DFT results

formula	symmetry	case	functional	remark	result
cubic GaSb	F-43m	substitutional Zn on the Ga site at the Sb-core 90° Shockley partial, Burgers vector 1/6⟨112⟩, line along ⟨110⟩, glide plane (111), core structure: glide set, with the double-period reconstruction, one defect per 17.3 Å of line	HSE06 on r2SCAN geometries	not checked against measurements; an electronic state is unsure	ground-state charge of the core-segregated defect with E_F at the middle of the band gap -1 e; equilibrium charge state q in the bulk for E_F = E_VBM + E_g/2 -1 e
SiC	P63mc	Nb on Si's site at the threading edge (a-type) dislocation, 4H polytype, Burgers vector 1/3⟨11-20⟩, line along [0001], glide plane (1-100), lowest core structure found, one defect per 10.1 Å of line	HSE06 on r2SCAN geometries	not checked against measurements	ground-state charge of the core-segregated defect with E_F at the middle of the band gap 0.00 e; equilibrium charge state q in the bulk for E_F = E_VBM + E_g/2 1 e; Fermi level above the bulk VBM at which the defect at the core changes between charge states +1 and 0 1.18 eV; Fermi level above the bulk VBM at which the defect at the core changes between charge states 0 and -1 1.74 eV; charge transition level ε(+1/0) in the bulk, relative to the VBM 2.08 eV; charge transition level ε(0/-1) in the bulk, relative to the VBM 2.81 eV
an extra Ni atom in amorphous ZrSiO4	-	Fermi level at mid-gap	PBEsol on r2SCAN geometries	not checked against measurements; a learned potential made the glass	minimum-energy charge state q 1 e
cubic InP	F-43m	substitutional Ge on the In site at the P-core 30° Shockley partial, Burgers vector 1/6⟨112⟩, line along ⟨110⟩, glide plane (111), core structure: glide set, with its core atoms paired along the line, one defect per 16.7 Å of line	HSE06 on r2SCAN geometries	not checked against measurements	ground-state charge of the core-segregated defect with E_F at the middle of the band gap 1 e; equilibrium charge state q in the bulk for E_F = E_VBM + E_g/2 1 e